Simulation summary

We ran r2SCAN+rVV10 on ordered Mg₀.₂₅Hg₀.₇₅Se (P-43m, cubic) and found that its heat of formation is -0.52 eV per atom.

Experiment gives ZnS (zinc blende, F-43m) a formation enthalpy of -49.2 kcal/mol (298 K). When ZnS (P3m1, trigonal) is calculated with r²SCAN, the heat of formation is -0.98 eV per atom.

We ran r²SCAN on Ag2CrS2F (P-3m1) and found that its heat of formation is -0.86 eV per atom.

When BaSi₇N₁₀ (Pc, monoclinic) is calculated with r²SCAN, the heat of formation is -1.34 eV per atom.